{"compound": "W diffusion along the Σ3 (110) twist grain boundary in bcc Mo", "method": "DFT (r2SCAN)", "remark": "this method missed its lab check", "segregation energy, E_seg, with respect to the most stable bulk site in Mo (negative for attraction) [eV]": 0.01}